amorphous Ga-Zn mixed oxide with a molar Ga-to-Zn ratio of 1:1, Zn atom (bonded to 4 O; 3.46 Å from the defect) at interstitial H (charge -1; as a hydroxyl; nearest metals Ga at 2.4 Å, Zn at 2.4 Å, Zn at 2.7 Å, Zn at 3.1 Å and Zn at 3.2 Å) by LAK on r²SCAN geometries (remark: such values missed their lab check; a learned potential made the glass; metals trap two of the electrons, and in HSE06 such forms are almost never as stable as charge +1; includes a lasting rearrangement of the glass) -> quadrupole coupling C_Q of ⁶⁷Zn 28.7 MHz
amorphous In-Ga-Zn-O (In:Ga:Zn = 1:3:6), O atom (bonded to 1 Ga and 3 Zn at 1.84 to 2.11 Å), defect-free, melt-quenched sample 4 by LAK on r²SCAN geometries (remark: such values missed their lab check; a learned potential made the glass) -> quadrupole coupling C_Q of ¹⁷O -3.20 MHz
NH2/NH-terminated β-Si3N4(0001) with 6.0 NH2 nm⁻² and 6.0 NH nm⁻², F atom (in F5Mo; bonded to Mo; 4.0 Å above the adsorbate-free surface's top heavy atom) of reacted MoF6 (split into F5H2MoN (with NH2 from the slab, with no bond to the surface) and F (on Si)), surface coverage 0.67 nm⁻² by PBEsol ΔSCF on r²SCAN+rVV10 geometries (remark: not checked against measurements; other products may be lower; less sure, as electrons probably drifted into a level that the hole pulls down; a charge-transfer final state, so the main line may lie higher) -> core-level F 1s binding-energy shift (relative to F bonded to Mo in gaseous MoF6) -4.74 eV
gaseous GeMeCl3⁻, doublet, anion of: trichloro(methyl)germane by ωB97X-D3(BJ) -> largest Cl-Ge-Cl angle 151 degrees
CaF2 (calcium fluoride) in #225, H interstitial (H_i), q = +1 by DFT (r2SCAN) (remark: such values missed their lab check, which had only other elements) -> initial-state F 1s binding-energy shift from the perfect crystal (mean over 2 atoms 1.1 Å from the defect's centre) 2.58 eV, initial-state Ca 2p binding-energy shift from the perfect crystal (mean over 2 atoms 2.3 Å from the defect's centre) 0.74 eV, initial-state F 1s binding-energy shift from the perfect crystal (mean over 8 atoms 3.0 Å from the defect's centre) 0.60 eV, initial-state Ca 2p binding-energy shift from the perfect crystal (mean over 3 atoms 3.4 Å from the defect's centre) 0.61 eV, initial-state F 1s binding-energy shift from the perfect crystal (mean over 4 atoms 4.2 Å from the defect's centre) 0.69 eV
Cu atom occupying an Zr site in amorphous Zr41Si11N48, average over sites by RPBE on r²SCAN geometries (remark: not checked against measurements; a learned potential made the glass) -> substitution energy (against bulk Cu and bulk Zr) 3.28 eV
gas-phase reaction Pt(MeCp)HMe2 → Pt(MeCp)Me + CH4 by PBE0-D3(BJ) (remark: not checked against measurements; a ground state's spin is unsure) -> reaction enthalpy at 298 K 99.2 kJ/mol, reaction entropy at 298 K and 1 bar 144 J/(mol K)
gaseous TeOCl2, name: dichlorooxotellurium by ωB97X-D3(BJ) -> zero-point energy 0.141 eV
Σ = 17 (410)[001] symmetrical tilt boundary in CsCl-type RuAl by DFT (PBEsol) (remark: not checked against measurements; a lower structure may exist) -> work of separation 3.94 J/m²
diamond cubic silicon, Al substitutional (AlSi), lowest-energy structure taken separately for each charge by DFT (r2SCAN) -> relaxation volume (charge -1, Fermi level at the valence band top) 5.4 Å³, relaxation volume (charge -1, Fermi level at the conduction band bottom) 8.2 Å³, slope of the formation energy with tensile biaxial strain in the (001) plane (charge -1, Fermi level at the valence band top) -41 meV/%, slope of the formation energy with tensile strain under uniaxial stress along [110] (charge -1, Fermi level at the valence band top) -19 meV/%
the gas-phase ligand exchange Zn(CH3)2 + BH3 → ZnH(CH3) + BH2CH3 by PBE0-D3(BJ)//ωB97X-D3(BJ) (remark: not checked against measurements) -> reaction enthalpy at 298 K -31.6 kJ/mol
reaction of HF(aq) with the low-k SiOCH model cluster Si(CH3)2(OH)-OSiH3 that cleaves the Si–O bond, 3 additional explicit water molecules, 1 M etchant, associative pathway, not the lowest path found by LC-ωPBE-D3(BJ)/SMD//B3LYP-D4 (remark: this method missed its lab check) -> Gibbs energy barrier at 25 °C (largest rise from the reactants or any minimum reached first) 84.9 kJ/mol
amorphous SiO2 with 4.1 OH per nm², etch step (*O)2Si(OH)2 + HCl(g) → (*O)2SiCl(OH) + H2O(g) (HCl replacing OH), at a site where one Si atom starts bonded to O at 1.60, O at 1.63, O at 1.64, O at 1.64 Å, 1.45 nm² cell by r²SCAN+rVV10 (remark: this method missed its lab check on barriers; one patch of a glass that a learned potential made; one site of one small amorphous model; the surface is metastable, as it has a lower form) -> activation barrier (from the adsorbed state) 0.82 eV, transition-state energy (relative to the separated reactants) 0.49 eV, reverse barrier (from the adsorbed products) 0.32 eV
an adatom of C on free-standing monolayer 2H-WS2 by hybrid DFT (HSE06) -> most stable charge with Fermi level in mid gap 0.00 e, highest stable charge 1 e, lowest stable charge 0.00 e
the reaction CH2NH2* → CH2NH* + H* on Cu(111) by RPBE//rev-vdW-DF2 (remark: not checked against measurements) -> reaction energy (each species adsorbed separately) 0.01 eV
wurtzite gallium nitride, interstitial N (N_i), charge +1, spin 1, about Cs symmetry, nucleus: Ga with 4 N at 1.90 to 1.96 Å, 1.96 Å from the atom with the most spin, mean of 3 alike by r²SCAN on HSE06 geometries -> quadrupole coupling eQVzz/h of ⁶⁹Ga 45.0 MHz, net spin on the atom (in its Voronoi cell) 0.033 electrons
low-density amorphous InGaZnO4 (5.24 g/cm³), O atom (bonded to 1 Ga and 2 Zn; 2.88 Å from the defect) at interstitial H (charge +1; as a hydroxyl; nearest metals Zn at 2.6 Å, In at 2.6 Å, In at 2.7 Å, Zn at 2.9 Å and Zn at 3.1 Å) by LAK on r²SCAN geometries (remark: such values missed their lab check; a learned potential made the glass) -> quadrupole coupling C_Q of ¹⁷O -4.26 MHz
ZrO2 in the polar orthorhombic Pca2₁ phase with La on 12.5% of the cation sublattice, layered by filling adjacent cation planes ⊥ b in turn, and charge-compensating vacancies on 3.12% of O sites, supercell of Zr28La4O62, σij = 0 for all components by HSE06 on r²SCAN+rVV10 geometries (remark: not checked against measurements) -> calculated band gap (counting any defect levels) 5.0 eV
an isolated pair of neutral Ge and I atoms, lowest electronic state found, head-on collision, by centre-of-mass energy by scalar-relativistic LDA (remark: not checked against measurements) -> distance of closest approach (at 1000 eV) 0.659 Å, distance of closest approach (at 3000 eV) 0.4672 Å
pair of neutral I and Ba atoms in vacuum, head-on impact, CM-frame energies, lowest electronic state obtained by scalar-relativistic MP2 (remark: not checked against measurements) -> distance of closest approach (at 3000 eV) 0.539 Å
RhSi (rhodium silicide) in #198, off-stoichiometric, +0.2 at.% Si by PBEsol + dilute-defect thermodynamics (remark: the same calculation in r2SCAN missed its lab check on diffusion in compounds; a lower path may exist) -> effective activation energy at 300 °C of diffusion by the Si antisite-vacancy pair, formation plus migration 4.04 eV, effective activation energy at 300 °C of diffusion by the divacancy, formation plus migration 3.75 eV
non-crystalline Al2O3 with 7.2 surface OH groups per square nanometer, reaction [C2H5O]* + Mo(CO)6 → [C2H5O]Mo(CO)5* + CO at a full inhibitor layer of ethanol (bound by EtOH + OH* → C2H5O* + H2O; 5.4 per nm²), less one molecule per cell,, 1.11 nm² supercell, gas pressure 10 Pa by transition-state theory on r²SCAN+rVV10 (remark: not checked against measurements; one patch of a glass that a learned potential made; the slab has a lower form; with estimated vibrations) -> log10 of the net rate per site in s⁻¹, ignoring competing reactions (150 °C) -14.1, log10 of the net rate per site in s⁻¹, ignoring competing reactions (250 °C) -11.4, log10 of the net rate per site in s⁻¹, ignoring competing reactions (350 °C) -9.6
an O vacancy with added H near the interface of amorphous Al2O3 on amorphous InGaZnO4, 5.1 Å into the amorphous Al2O3 from interface 2 by hybrid DFT (HSE06) (remark: one site in one model; includes a wider rearrangement of the stack; a lower structure may be missing; the passivant doesn't stay bonded at the defect; its depth differs with its charge; not checked against measurements) -> binding energy (positive if bound) relative to a free H atom (Fermi level at the VBM of amorphous InGaZnO4) 5.20 eV, binding energy (positive if bound) relative to a free H atom (Fermi level at mid-gap of amorphous InGaZnO4) 3.89 eV, binding energy (positive if bound) relative to a free H atom (Fermi level at the CBM of amorphous InGaZnO4) 2.58 eV
transition state of the gas-phase abstraction Pt(CH3)2(cod) + H → Pt(CH2)(CH3)(cod) + H2, doublet path; cod: 1,5-cyclooctadiene by ωB97X-D3(BJ) -> C-H distance (breaking bond) 1.33 Å, C-H Mayer bond order (breaking bond) 0.51, H-H distance (forming bond) 0.97 Å, H-H Mayer bond order (forming bond) 0.43